Computed values

HSE06-D3(BJ)//r²SCAN+rVV10 run on amorphous SiO2 with 4.1 OH per nm², (1,3-cyclohexadiene)(p-cymene)ruthenium adsorbed on a full inhibitor layer of (dimethylamino)trimethylsilane (bound by SiMe3(NMe2) + H* → SiC3H9* + C2H7N; 2.8 per nm²), less one molecule per cell,, 1.45 nm² cell (remark: not checked against measurements; one patch of a glass that a learned potential made; the slab has a lower form) finished: adsorption energy for molecular (undissociated) adsorption, negative if favourable = -0.96 eV
rev-vdW-DF2//r²SCAN+rVV10 run on bare Ru(0001), RuO4 adsorbed on a full inhibitor layer of butylphosphonic acid (bound by BuPO3H2 → PC4H10O3* + ½ H2; 5.7 per nm²), 1.57 nm² cell (remark: not checked against measurements; the adsorbed precursor is ionized, so this holds only at about one per cell; the reference layer relaxed to a lower form) finished: adsorption energy for molecular (undissociated) adsorption, negative if favourable = -1.00 eV
optB88-vdW//r²SCAN+rVV10 run on a-HfO₂ slab with 6.7 surface OH per nm², trichloro(cyclopentadienyl)hafnium adsorbed, in-plane cell area 1.19 nm² (remark: not checked against measurements; one patch of a glass that a learned potential made) finished: adsorption energy for molecular (undissociated) adsorption, negative if favourable = -2.20 eV
rev-vdW-DF2//r²SCAN+rVV10 run on bare tungsten(110), tetrakis(dimethylamido)hafnium adsorbed on a full inhibitor layer of methanethiol (bound by MeSH → CH3S* + ½ H2; 8.1 per nm²), in-plane cell area 1.48 nm² (remark: not checked against measurements) finished: adsorption energy for molecular (undissociated) adsorption, negative if favourable = -0.64 eV
rev-vdW-DF2//r²SCAN+rVV10 run on a-Al₂O₃ slab with 7.2 surface OH per nm², isopropoxodimethylaluminium adsorbed on a full inhibitor layer of acetic acid (bound by AcOH + OH* → C2H3O2* + H2O; 5.4 per nm²), less one molecule per cell,, in-plane cell area 1.11 nm² (remark: not checked against measurements; one patch of a glass that a learned potential made; the reference layer relaxed to a lower form; the slab has a lower form) finished: adsorption energy for molecular (undissociated) adsorption, negative if favourable = -1.40 eV
ωB97M-V//r²SCAN+rVV10 run on amorphous Si3N4 with 4.3 NH2 and 4.3 NH per nm², HfCl4 adsorbed on a full inhibitor layer of benzotriazole (bound by benzotriazole + NH2* → C6H4N3* + NH3; 3.4 per nm²), 1.16 nm² cell (remark: not checked against measurements; one patch of a glass that a learned potential made; the slab has a lower form) finished: adsorption energy for molecular (undissociated) adsorption, negative if favourable = -0.77 eV
rev-vdW-DF2//r²SCAN+rVV10 run on clean TiN(100), bis(tert-butylimido)bis(dimethylamido)molybdenum adsorbed on a full inhibitor layer of 3-hexyne (bound by hexyne → C6H9* + ½ H2; 2.8 per nm²), in-plane cell area 1.78 nm² (remark: not checked against measurements; its electronic state is in doubt) finished: adsorption energy for molecular (undissociated) adsorption, negative if favourable = -0.61 eV
rev-vdW-DF2//r²SCAN+rVV10 run on bare molybdenum(110), tricarbonyl(cycloheptatriene)molybdenum adsorbed on a full inhibitor layer of bis(dimethylamino)dimethylsilane (bound by SiMe2(NMe2)2 → SiC6H17N2* + ½ H2; 2.0 per nm²), less one molecule per cell,, in-plane cell area 1.54 nm² (remark: not checked against measurements; the adsorbed molecule has taken so much charge that it has all but reacted) finished: adsorption energy for molecular (undissociated) adsorption, negative if favourable = -5.26 eV
r²SCAN+rVV10 run on bare copper(111), tricarbonyl(2,3-dimethylbutadiene)ruthenium adsorbed on a full inhibitor layer of pyridine (bound by pyridine → C5H4N* + ½ H2; 4.7 per nm²), in-plane cell area 1.48 nm² (remark: not checked against measurements) finished: adsorption energy for molecular (undissociated) adsorption, negative if favourable = -0.52 eV